| Compound | Symmetry | Case | Theory | Remark | Result |
|---|---|---|---|---|---|
| Ga3PAs2 | I-4m2 | - | hybrid DFT (HSE06) | - | average volume per atom 22.0 Å³ per atom |
| InGaAl8As4P6 | Pm | -1.5% biaxial strain in the (001) plane | evGW@r²SCAN | - | calculated E_g^dir 1.959 eV |
| Pb5S2SeTe2 | I4mm, No. 107 | - | DFT (r2SCAN) | doubtful: two programs disagree under PBEsol | average electron effective mass 0.62 m0 |
| Ge6Si5C3 | Cm, No. 8 | at p = 2 GPa | DFT (r2SCAN) | - | near-Fermi-level density of states (DOS, window half-width ≈ 0.4 eV) 0.053 states/eV per atom |
| In2AlAs3 | Cmcm | - | MACE-MPA-0 (machine-learned potential) | without LO-TO splitting | highest Γ-point phonon frequency 237 1/cm |
| VNi | P4/mmm, No. 123 | uniaxial [001] strain of +1% | TM | - | average volume per atom 11.7 Å³ per atom |
| Ag4In4S6TeSe | P1, No. 1 | - | optB88-vdW | - | hole eff. mass (directional harmonic avg.) 0.196 m0 |
| ZrTaNb | P3m1 | -3.6% biaxial strain in the (0001) plane | WC | - | spectral reflectance at 589 nm 59.88 %; optical constant n at 589 nm 2.747; extinction coefficient κ (λ = 589 nm) 3.654; optical constant n at 193 nm 0.929; extinction coefficient κ (λ = 193 nm) 2.734 |
| Sc5Co4In | P4/mmm, No. 123 | - | PET-OMat-S (machine-learned potential) | - | elastic modulus C44 48.48 GPa; ν (Hill average) 0.289; v_L (polycrystal) 5.173 km s⁻¹; shear sound speed (polycrystalline) 2.819 km s⁻¹; θ_D from elastic constants 365.4 K |
| Tl4MnSnF12 | R-3m | - | DFT (r2SCAN) | - | hole eff. mass (directional harmonic avg.) 2.144 m0; largest local magnetic moment (spin contribution) 2.767 μ_B |
| Sc3O4Br | P4/mmm, No. 123 | - | hybrid DFT (HSE06) | - | calculated energy band gap 3.15 eV |
| LiYbSn | P-6m2 | on the lattice of LiYbPb | DFT (PBEsol) | - | near-Fermi-level density of states (DOS, window half-width ≈ 0.2 eV) 0.419 states/eV per atom |
| InNi4 | Immm, No. 71 | keeping the PtNi4 lattice | PBEsol+DMFT | - | highest long-lived on-site d-electron moment in the paramagnetic (PM) phase 0.255 μ_B; max. d-shell μ_inst 1.026 μ_B; quasi-particle mass in units of the bare band mass 1.917 |
| C22H12N2O2S | P-1, No. 2 | at p = 2 GPa | HSE06+D3(BJ) | - | calculated energy band gap 1.29 eV |
| InSbSe2Te | P3m1 | - | HSE06+D3(BJ) | - | average volume per atom 26.4 Å³ per atom |
| rock-salt strontia | - | ε_biax = +3% in the (110) plane, all other strains zero | rigid-ion Morse (force field) | - | elastic strain energy 15.57 meV/atom; mean biaxial stress (tension positive) 4.534 GPa |